Computed values

We ran PBEsol on In4HfGeSi2O14 (Cm) and found that its E$_{mix}$ (ref. In$_{2}$GeSiO$_{7}$ and In$_{2}$HfSiO$_{7}$, both Cm) is 10.59 meV per atom.